[r2SCAN] Cs3TlF4 (space group R3m): mean electronic relative permittivity = 2.543, long-wavelength refractive index (mean over directions) = 1.595, birefringence (extraordinary less ordinary index) = 0.008